Calculated properties

Within DFT (PBEsol), LaSF [P63/mmc] (remark: without LO-TO splitting) is found to have a highest zone-center phonon of 334 cm⁻¹.